DFT results

With r²SCAN shifted to the HSE06 gap, we obtain for cubic IrSrKH$_6$ [F$\bar{4}$3m] a n$_∞$ of 1.87, an electronic contribution to the dielectric constant of 3.48, an optical constant n at 589 nm of 1.90, an Abbe number V$_d$ of 32, an optical absorption edge at 1 μm⁻¹ (direct transitions only) of 4.88 eV and a calculated absorption onset energy minus bandgap of 0.30 eV.
Calculations on monoclinic Sc$_6$SbAs$_2$Se$_3$ [C2/m] with r2SCAN yield a real dielectric function ε$_1$(633 nm) of 5.6 and an imaginary part of the dielectric function at 633 nm of 6.7.